crystal & space group & system & functional & remark & result \\
\hline
In2Al5P3As4 & R3m & -3% uniaxial strain along [0001] & DFT-HSE06 & - & computed direct band gap 2.271 eV \\
ZnHgGe2O6 & R3 & - & DFT-r2SCAN & without LO-TO splitting & maximum zone-center phonon frequency (no LO-TO splitting) 733 1/cm \\
orthorhombic B$_5$N$_3$As$_2$ & Imm2 & lattice parameters set to B$_5$N$_3$P$_2$ values & mBEEF & - & density of states N(E) averaged over approximately E$_F$ ± 0.2 eV 0.031 states/eV per atom \\
tetragonal PdNi$_2$Al & P4/mmm & - & DFT-PBEsol & - & wavenumber of the lowest-lying optical phonon at the Brillouin zone centre (negative if imaginary) 154.7 1/cm \\